HSE06 run on CrGeO4 in I41md, #109 finished: calculated Eg = 1.25 eV
PBEsol+DMFT at 600 K with a fixed double counting run on Mn2NiAl in Pmma, #51, double counting: fixed, kelvin: 600 finished: magnetic-ion PDOS normalized to the total DOS at the poorer DMFT gap edge (0 when the gap is absent or determined by a wide band) = 0.0 %
r²SCAN run on ScOF in I41md finished: net magnetization = 0.00 Bohr magnetons per atom
r²SCAN run on MnVF6 in P21/c, #14 finished: maximum atomic magnetic moment μ_max = 4.05 μB, saturation magnetization = 0.66 T, energy advantage of parallel spin alignment over the best alternative arrangement = 9 meV per magnetic atom
HSE06 run on Na2TeO4 in Imma finished: formation energy from the elements = -1.20 eV atom⁻¹ [experiment: Na2TeO4 (phase not stated): formation enthalpy = -313 kcal/mol (298 K)]
r²SCAN+rVV10 run on La4C2Cl5 in P2/m, #10 finished: average volume per atom = 25.2 Å3/atom
HSE06 run on SrCd2I6 in P-3m1, #164 finished: calculated direct band gap = 3.40 eV
r²SCAN run on MgC2 in P42/mnm finished: density ρ = 2.10 g/cm^3, energy relative to the most stable decomposition products = 310 meV per atom, cohesive energy per atom = 5.34 eV atom⁻¹ [experiment: density = 2.1 g/cm³ (tetragonal)]
PBE run on CsCl-type SmTl finished: formation energy from the elements = -0.38 eV atom⁻¹
HSE06 run on Ba3Si2O7 in C2/m, #12 finished: calculated direct band gap = 5.98 eV, density ρ = 5.03 g/cm^3, energy relative to the most stable decomposition products = 71 meV per atom
r²SCAN run on CdCo3S4 in P-43m, #215 finished: net magnetization = 0.00 Bohr magnetons per atom
PBE run on Tl2ZnI4 in P21, #4 finished: formation energy from the elements = -0.65 eV atom⁻¹
GW (G₀W₀@r²SCAN) run on Al(OH)3 in P212121 finished: calculated Eg = 9.66 eV
r²SCAN run on Li3Fe4P4 in P4mm, #99 finished: average volume per atom = 15.2 Å3/atom
HSE06 run on sodium hydroxide (NaOH) in Imm2, #44 finished: calculated Eg = 5.74 eV
PBE run on VF2 in P42/mnm finished: density ρ = 3.87 g/cm^3, cohesive energy per atom = 5.02 eV atom⁻¹ [experiment: density = 3960 kg/m³ (tetragonal)]